DFT results

Calculations on the reaction BCl3 → BCl2* + Cl* (dissociative adsorption) on uncovered Pt(111) surface (1.07 nm² surface cell) with rev-vdW-DF2//r2SCAN+rVV10 (remark: r2SCAN+rVV10 missed its lab check on barriers; its electronic state is in doubt) yield an Ea from the adsorbed state of 0.11 eV, a transition-state energy relative to the separated reactants of -0.80 eV, a barrier for the reverse reaction of 0.07 eV and an overall kinetic barrier (largest cumulative energy climb between any state and a later one) of 0.11 eV. With r2SCAN+rVV10, we obtain for the etch step *InBr + HBr(g) → *InBr-Br + H (on 1 O), where Br is shared with In (HBr splitting its H-Br bond; once the site has reacted with 1 HBr) on clean bixbyite In₂O₃(111) surface (1.78 nm² surface cell) (remark: not checked against measurements; no saddle was found) an Ea from the start of the path of 0.00 eV. With r2SCAN+rVV10, we obtain for the etch step (*Si)3Si(OH) + HF(g) + H2O(g) → (*Si)3SiF + H2O(g) + H2O(g) (HF replacing OH, with H2O as the proton's relay) on Si(111), with one OH on each top Si atom (1.15 nm² cell) (remark: this method missed its lab check on barriers; a higher saddle may lie on the way) an Ea (from the adsorbed state) of 0.89 eV, a transition-state energy relative to the separated reactants of -0.90 eV, a reverse barrier from the adsorbed products of 0.63 eV and a largest forward energy span between any two states of the reaction profile, including desorption of 1.49 eV. With RPBE//r2SCAN+rVV10, we obtain for the etch step (*Ge)2(*SiF)GeF + HF(g) → (*Ge)2GeF2 + *SiHF (HF breaking the Ge-Si dimer bond) on Si₀.₅Ge₀.₅(100) (2×1) reconstruction with one F on each atom of the dimers (1.22 nm² surface cell) (remark: r2SCAN+rVV10 missed its lab check on barriers; one random arrangement of the alloy) an Ea from the adsorbed state of 1.56 eV. With HSE06-D3(BJ)//r2SCAN+rVV10, we obtain for the etch step SOCl2(g) → Cl (on 1 Mg) + SOCl (on 2 Mg and 1 O), with the surface's Mg-O parted (SOCl2 breaking its S-Cl bond) on pristine MgO(100) (1.41 nm² surface cell) (remark: not checked against measurements; a lower path may exist) an Ea (from the adsorbed state) of 0.75 eV, a transition-state energy relative to the separated reactants of -0.15 eV, a reverse activation barrier of 1.59 eV and an Ea,overall (largest value of later-state energy minus earlier-state energy) of 0.75 eV. Calculations on the reaction F* + H* → HF(g) (recombinative desorption) at facing atoms of two dimer rows (Ge-F and Sn-H) on otherwise clean Ge(001)-2×1 (2.56 nm² cell) with rev-vdW-DF2//r2SCAN+rVV10 (remark: r2SCAN+rVV10 missed its lab check on barriers) yield a barrier height of 1.15 eV and a reverse barrier from the adsorbed products of 0.77 eV. With r2SCAN+rVV10, we obtain for the etch step *GaF + *N + HF(g) + H2O(g) → *GaF-F + *N-H + H2O(g), where F is shared with Ga (HF splitting its H-F bond over GaF and N, with H2O as the proton's relay) on GaN(0001), with three F for every four top Ga atoms (at a site where one N atom starts bonded to Ga at 1.95, Ga at 1.97, Ga at 1.98, Ga at 1.99 Å, 1.05 nm² cell) (remark: not checked against measurements; a barrierless path may exist; a higher saddle may lie on the way; a lower path may exist; other bonds change too; the barrier may be largely the molecule's release from another site; the polar slab has an unscreened field; the saddle covers only a later part of the step) an Ea from the adsorbed state of 2.37 eV and a transition-state energy relative to the separated reactants of -0.98 eV. Calculations on the etch step (*Ge)2(*GeH)Ge(OH) + HF(g) → (*Ge)2(*GeH)GeF + H2O(g) (HF replacing OH) on Ge(100)-(2×1) fully covered by OH–Ge–Ge–H dimers, all oriented the same way within the row (at the Ge that loses its 1.80 Å bond, starting from O at 1.80 Å and Ge at 2.44, 2.45, 2.52 Å, 1.28 nm² surface cell) with RPBE//r2SCAN+rVV10 (remark: r2SCAN+rVV10 missed its lab check on barriers) yield an Ea (from the adsorbed state) of 0.68 eV, a transition-state energy relative to the separated reactants of 0.17 eV, a reverse barrier from the adsorbed products of 0.64 eV and a largest forward energy span between any two states of the reaction profile, including desorption of 0.68 eV. Calculations on the ligand transfer F* + Hacac → acac* + HF, which hands acac to a top Si atom (originally bonded to 3 N and 1 F) on β-Si₃N₄(0001) at a coverage of 6.0 F nm⁻² plus 6.0 NH nm⁻² (1.50 nm² surface cell) with RPBE//r2SCAN+rVV10 (remark: r2SCAN+rVV10 missed its lab check on barriers) yield an Ea from the adsorbed state of 2.40 eV, a transition-state energy relative to the separated reactants of 2.59 eV, a reverse barrier from the adsorbed products of 1.17 eV and an effective activation energy Ea,eff (largest uphill climb from any state to a later one, desorption included) of 2.59 eV. Calculations on the etch step *InCl + HCl(g) → *InCl-Cl + H (on 1 As), where Cl is shared with In (HCl splitting its H-Cl bond; once the site has reacted with 1 HCl) on pristine InAs(110) (1.57 nm² surface cell) with HSE06-D3(BJ)//r2SCAN+rVV10 (remark: not checked against measurements; a barrierless path may exist; the molecule first splits at other atoms) yield a kinetic barrier relative to an intermediate state of 0.83 eV, a transition-state energy relative to the separated reactants of -0.31 eV and a reverse activation energy from an intermediate of 0.60 eV. Calculations on the etch step (*C)3CH + H(g) → (*C)2CH2 + *C• (H• breaking the C-C back bond) on diamond(111), with one H on each top C atom (0.88 nm² cell) with r2SCAN+rVV10 (remark: this method missed its lab check on barriers; a lower path may exist; semilocal DFT tends to lower or remove radicals' barriers) yield an Ea (from the adsorbed state) of 2.17 eV, a transition-state energy relative to the separated reactants of 2.05 eV, a reverse activation barrier of 0.56 eV and an Ea,overall (largest value of later-state energy minus earlier-state energy) of 2.17 eV. Calculations on the reaction O-SiH2(NHtBu)* + H2O → O-SiH2(OH)* + tBuNH2 (co-reactant's ligand exchange; following O-H* + SiH2(NHtBu)2 → O-SiH2(NHtBu)* + tBuNH2; the grafted Si is bonded to two O of the surface) on hydroxylated monoclinic HfO2(-111), with 2.3 terminal OH and 2.3 bridging OH per nm² (1.31 nm² cell) with rev-vdW-DF2//r2SCAN+rVV10 (remark: r2SCAN+rVV10 missed its lab check on barriers; a higher saddle may lie on the way; the barrier may be largely the molecule's release from another site) yield an Ea from the adsorbed state of 1.89 eV and a transition-state energy relative to the separated reactants of 0.67 eV. Calculations on the ligand transfer F* + SOCl2 → Cl* + SOFCl, which hands Cl to the added Zr atom (originally bonded to 6 F) on β-ZrF₄(100) bearing one additional ZrF₄ unit (1.54 nm² surface cell) with r2SCAN+rVV10 (remark: this method missed its lab check on barriers; a higher saddle may lie on the way; the barrier may be largely the molecule's release from another site) yield an Ea from the adsorbed state of 1.27 eV, a transition-state energy relative to the separated reactants of 0.27 eV, a reverse barrier from the adsorbed products of 0.45 eV and an effective activation energy Ea,eff (largest uphill climb from any state to a later one, desorption included) of 1.27 eV. With r2SCAN+rVV10, we obtain for the reaction O-Al(iBu)2* → O-AlH(iBu)* + Me2C=CH2 (β-hydride elimination; following O-H* + Al(iBu)3 → O-Al(iBu)2* + isobutane; the grafted Al is bonded to one O and one OH of the surface) on α-cristobalite SiO₂(101) surface with 4.9 single silanol groups/nm² (1.63 nm² supercell) (remark: not checked against measurements; a higher saddle may lie on the way) an activation energy Ea of 1.71 eV and a reverse barrier from the adsorbed products of 0.51 eV. With r2SCAN+rVV10, we obtain for the reaction WF6 → WF5* + F* (dissociative adsorption) on uncovered Pd(111) surface (1.05 nm² surface cell) (remark: this method missed its lab check on barriers; r2SCAN+rVV10's magnetism here may be an artefact) an Ea from the adsorbed state of 0.98 eV, a transition-state energy relative to the separated reactants of 0.41 eV, a barrier for the reverse reaction of 0.27 eV and an overall kinetic barrier (largest cumulative energy climb between any state and a later one) of 0.98 eV. Calculations on the reaction O-H* + HfCp(NMe2)3 → O-Hf(C5H5)(NMe2)2* + HNMe2 (first ligand exchange) on hydroxylated monoclinic ZrO2(-111), with 4.5 bridging OH per nm² (1.33 nm² cell) with rev-vdW-DF2//r2SCAN+rVV10 (remark: r2SCAN+rVV10 missed its lab check on barriers) yield an activation energy Ea measured from the adsorbed state of 0.29 eV, a transition-state energy relative to the separated reactants of -0.90 eV, a reverse barrier from the adsorbed products of 1.16 eV and a maximum rise in energy from any state to a later one on the full reaction and desorption profile of 0.29 eV. Calculations on the reaction TiCl3* → TiCl2* + Cl* (further dissociation; following TiCl4 → TiCl3* + Cl*; the grafted Ti is bonded to one N of the surface) on TiN(100) clean surface (1.16 nm² surface cell) with RPBE//r2SCAN+rVV10 (remark: not checked against measurements) yield a barrier height of 1.09 eV and a barrier for the reverse reaction of 0.22 eV. Calculations on the reaction O-H* + FeCp2 → O-Fe(C5H5)* + CpH (first ligand exchange) on hydroxylated α-Al2O3(0001), with 15.3 bridging OH per nm² (1.37 nm² cell) with r2SCAN+rVV10 (remark: this method missed its lab check on barriers; a spin crossing wasn't calculated; its electronic state is in doubt) yield an Ea from the adsorbed state of 3.59 eV, a transition-state energy relative to the separated reactants of 2.82 eV, a reverse barrier from the adsorbed products of 1.47 eV and a maximum uphill energy along the full pathway through desorption, from any state to any later one of 3.59 eV. With HSE06-D3(BJ)//r2SCAN+rVV10, we obtain for the reaction O-H* + SiH2Cl2 → O-SiH2Cl* + HCl (first ligand exchange) on hydroxylated w-ZnO(101̄0) (3.0 terminal OH, 3.0 bridging OH and 3.0 H₂O per nm²) (1.34 nm² surface cell) (remark: r2SCAN+rVV10 missed its lab check on barriers; a higher saddle may lie on the way) an Ea from the adsorbed state of 0.87 eV, a transition-state energy relative to the separated reactants of -0.25 eV, a reverse activation energy from an intermediate of 1.09 eV and a maximum uphill energy along the full pathway through desorption, from any state to any later one of 0.89 eV. With rev-vdW-DF2//r2SCAN+rVV10, we obtain for the reaction O-In(acac)2* + H2O → O-In(OH)(acac)* + Hacac (co-reactant's ligand exchange; following O-H* + In(acac)3 → O-In(acac)2* + Hacac; the grafted In is bonded to two O of the surface) on amorphous InGaZnO4 with 6.9 OH per nm² (1.16 nm² cell) (remark: r2SCAN+rVV10 missed its lab check on barriers; a higher saddle may lie on the way; one patch of a glass that a learned potential made) an energy barrier from a local minimum to a saddle point, largest along the path of 1.09 eV and a transition-state energy relative to the separated reactants of 0.19 eV. Calculations on the reaction Si-O + NH3 → Si-NH2 + H-O of one molecule with one Si-O bond in non-crystalline Zn₂SiO₄ (arithmetic mean across 3 typical bonds) with r2SCAN+rVV10 (remark: barely checked against measurements; a learned potential made the glass; probably about 0.2 eV too low, to judge by coupled cluster on molecules; the search is unsure in glasses with a metal; at some sites the attacked bond doesn't fully break; includes the molecule's move from another atom, where it may react more easily; at some sites a higher saddle may lie on the way) yield a barrier height from the molecule's lowest-energy configuration adjacent to the bond of 1.59 eV. Calculations on the reaction CH3* + H* → CH4(g) (recombinative desorption) at two bonded surface atoms (In-CH3 and N-H) on InN (112̄0) surface, otherwise clean (1.40 nm² surface cell) with RPBE//r2SCAN+rVV10 (remark: r2SCAN+rVV10 missed its lab check on barriers; a higher saddle may lie on the way; the saddle covers only a later part of the step; the surface rearranged as it relaxed) yield a barrier height of 1.67 eV. With r2SCAN+rVV10, we obtain for the reaction AlCl3 → AlCl2* + Cl* (dissociative adsorption) on uncovered W(110) surface (1.13 nm² surface cell) (remark: this method missed its lab check on barriers) an Ea from the adsorbed state of 0.01 eV, a transition-state energy relative to the separated reactants of -2.71 eV and a barrier for the reverse reaction of 0.23 eV. With RPBE//r2SCAN+rVV10, we obtain for the etch step (*O)Si(OH)3 + H2O(g) + H2O(g) → *OH + H2O(g) + Si(OH)4(g) (H2O breaking the last Si-O back bond, with a second H2O as the proton's relay; once the site has reacted with 2 H2O) on amorphous Si2N2O with 1.7 NH2, 3.4 OH and 3.4 NH per nm² (at the Si that starts bonded to O at 1.62, O at 1.62, O at 1.63 and O at 1.63 Å, whose 1.62 Å bond breaks, 1.18 nm² cell) (remark: r2SCAN+rVV10 missed its lab check on barriers; a higher saddle may lie on the way; its edge-sharing tetrahedra may be unusually reactive; one patch of a glass that a learned potential made; one site of one small amorphous model; the surface is metastable, as it has a lower form) an Ea (from the adsorbed state) of 1.31 eV, a transition-state energy relative to the separated reactants of 0.87 eV, a reverse barrier from the adsorbed products of 1.16 eV and a largest forward energy span between any two states of the reaction profile, including desorption of 1.31 eV.